Simulation summary

According to vdW-DF2, Mg$_2$YSi$_2$ [I4/mmm] has a density of states within about 0.2 eV of the Fermi level of 0.421 states/eV per atom.
At the HSE06 level, Hf$_3$Zn$_2$Ga [P-3m1] shows a density of states within about 0.2 eV of the Fermi level of 0.464 states/eV per atom.
At the LDA level, LiS8 [P-1] (at 4.5 GPa) shows a density of states within about 0.2 eV of the Fermi level of 0.215 states/eV per atom.
According to HSE06, Mg3Zn2 [P-3m1] has a density of states within about 0.2 eV of the Fermi level of 0.196 states/eV per atom.
According to r2SCAN, SnTe [Pnma] ((100) in-plane biaxial strain of -3%) has a density of states within about 0.2 eV of the Fermi level of 0.058 states/eV per atom.
According to LDA, Hf$_4$N [Cmmm] (keeping the Ti$_4$N lattice) has a density of states within about 0.2 eV of the Fermi level of 0.584 states/eV per atom.
At the LDA level, Ga5N2P2As [R3m] shows a density of states within about 0.2 eV of the Fermi level of 0.057 states/eV per atom.
At the optB88-vdW level, BaPtAu4 [Cmmm] shows a density of states within about 0.2 eV of the Fermi level of 0.300 states/eV per atom.
According to HSE06, Au$_6$AgPd [Cmmm] has a density of states within about 0.2 eV of the Fermi level of 0.264 states/eV per atom.
At the MS-PBEl level, ScCdGaAl [Pmmm] shows a density of states within about 0.2 eV of the Fermi level of 0.312 states/eV per atom and a mean Fermi velocity of 8.021 10⁵ m/s.
At the LDA level, HgTe [P6$_3$/mmc] shows a density of states within about 0.2 eV of the Fermi level of 0.462 states/eV per atom and a mean Fermi velocity of 6.588 10⁵ m/s.
At the r2SCAN level, BaAu$_3$Si [I4mm] shows a density of states within about 0.2 eV of the Fermi level of 0.418 states/eV per atom, a Drude plasma energy (mean over directions) of 3.966 eV, a Drude plasma energy (in the basal plane) of 3.874 eV, a Drude plasma energy (along c) of 4.142 eV, a resistivity times mean free path, ρλ (mean over directions) of 18.74 10⁻¹⁶ Ω m² and a resistivity times mean free path, ρλ (in the basal plane) of 19.58 10⁻¹⁶ Ω m².
According to LDA, TaCu$_3$Al$_2$ [P4/mmm] has a density of states within about 0.2 eV of the Fermi level of 0.304 states/eV per atom.
According to PBEsol, CoAuNi [I4mm] has a density of states within about 0.2 eV of the Fermi level of 1.038 states/eV per atom, a mean Fermi velocity of 2.719 10⁵ m/s, a spin polarisation near the Fermi level of -68.73 %, a shear modulus (Hill average) of 74.61 GPa, a Young's modulus (Hill average) of 199.2 GPa and an elastic constant C11 of 327.4 GPa.
At the SCAN+rVV10 level, TaPd2 [Immm] (-2.25% biaxial strain in the (100) plane) shows a density of states within about 0.2 eV of the Fermi level of 0.518 states/eV per atom, a mean Fermi velocity of 5.227 10⁵ m/s, an energy relative to the unstrained cell of 13.56 meV/atom and a mean in-plane stress, positive in tension of -5.359 GPa.
According to WC, LuZr3N4 [Pm-3m] has a density of states within about 0.2 eV of the Fermi level of 0.273 states/eV per atom.
At the r2SCAN level, Ti$_2$Pd$_2$Au$_2$InAl [P-4m2] shows a density of states within about 0.2 eV of the Fermi level of 0.554 states/eV per atom.
At the LDA level, TiFeIrZn [F-43m] shows a density of states within about 0.2 eV of the Fermi level of 0.932 states/eV per atom, a mean Fermi velocity of 2.305 10⁵ m/s, a spin polarisation near the Fermi level of -66.19 %, a shear modulus (Hill average) of 87.19 GPa, a Young's modulus (Hill average) of 232.9 GPa and an elastic constant C11 of 307.9 GPa.
At the PBEsol level, CuGeTe [Pmn21] (on the lattice of PdGeTe) shows a density of states within about 0.2 eV of the Fermi level of 0.492 states/eV per atom, a Drude plasma energy (mean over directions) of 5.022 eV and a resistivity times mean free path, ρλ (mean over directions) of 12.96 10⁻¹⁶ Ω m².
According to r2SCAN, Co$_4$AlIn$_2$Ge [Pmmm] ((001) in-plane biaxial strain of +3%) has a density of states within about 0.2 eV of the Fermi level of 0.465 states/eV per atom, a spin polarisation near the Fermi level of -10.10 %, a largest spin moment on one atom of 0.999 μB, an energy relative to the unstrained cell of 19.04 meV/atom and a mean in-plane stress, positive in tension of 7.020 GPa.
At the SOGGA level, ZrTaSnTe$_6$ [P3m1] shows a density of states within about 0.2 eV of the Fermi level of 0.547 states/eV per atom.
At the PBEsol level, In$_2$Ga$_2$P$_3$Sb [R3m] shows a density of states within about 0.2 eV of the Fermi level of 0.031 states/eV per atom, a shear modulus (Hill average) of 34.07 GPa, a Young's modulus (Hill average) of 87.00 GPa, an elastic constant C11 of 114.5 GPa, an elastic constant C12 of 42.98 GPa and an elastic constant C13 of 35.13 GPa.
At the HSE12 level, A15 Nb$_3$Sn [Pm-3n] shows a density of states within about 0.2 eV of the Fermi level of 1.078 states/eV per atom.
At the LDA (VWN) level, GeSe$_2$ [P6$_3$mc] (keeping the SnSe$_2$ lattice) shows a density of states within about 0.2 eV of the Fermi level of 0.386 states/eV per atom.